First-principles data

[RPBE//r2SCAN+rVV10] Ge(100)-(2×1), with one SH and one H on each dimer, and every SH on the same side of the row, reaction S-H* + InMe3 → S-InMe2* + CH4 (first ligand exchange), 1.28 nm² cell (remark: not checked against measurements): energy of adsorption before reaction, with negative values for bound states = 0.22 eV, reaction energy from separated reactants to separated products = -1.54 eV, pre-desorption reaction energy, from separated reactants to adsorbed products = -1.45 eV, desorption energy E_des (gaseous product) = -0.09 eV